First-principles data

| Crystal | Symmetry | Functional | Remark | Energy of mixing from Ga4P3As and Al4P3As in the Amm2 structure [meV/atom] |
|---|---|---|---|---|
| Al2Ga2P3As | Amm2 | DFT-PBE | doubtful: it includes the strain energy of another functional's geometry | 3.257 |
| Al3GaP3As | Amm2 | DFT-PBE | - | -2.927 |